Crystal	Space group	System	Method	Remark	Work function Φ [eV]
Ti7Rh(100) surface	Immm	7.7 Å film	vdW-DF2	-	3.06
TaNb4Ge3(101) surface	I4/mcm	9.1 Å film	r2SCAN	-	4.12
CaZn	R-3m	(11-20) surface, 6.5 Å film	PBEsol	-	3.26
Mn5Si(10-10) surface	P-62m	11.0 Å film	PBEsol	doubtful	4.16
Ba2MgSn6	P-3m1	(10-10) surface, 18.0 Å film	HISS	-	2.89
Y3GeTe2	C2/m	(010) surface, 6.3 Å film	HSE06	-	3.38
HfPdCu(110) surface	P4/mmm	9.5 Å film	OFR2	-	4.27
Mn2Pt5Zn	-	(100) slab, about 8 Å thick ({110} on the underlying cubic axes), with Fe for the outermost Mn	BEEF-vdW	-	4.95
HfNi4P2(001) surface	P4_2/mnm	3.5 Å film	PBEsol	-	4.69
HfNb2Si2(100) surface	P4/mbm	6.8 Å film	vdW-DF-C09	-	3.82
Hf3NbAl2C2(11-20) surface	P3m1	8.0 Å film	HSE06	-	3.10
La3RhAu(110) surface	Cmcm	11.7 Å film	BEEF-vdW	-	3.05
Ta2Cr(001) surface	I4/mmm	4.8 Å film	HISS	doubtful	3.72
TiMoSe4	-	As_Se (next to 1 Mo and 2 Ti) in a sheet, 6.25% As	r2SCAN	-	5.61
ZrTi3N2(010) surface	Amm2	10.4 Å film	MS1	-	3.55
MgYScAl(110) surface	F-43m	7.5 Å film	LDA	-	3.48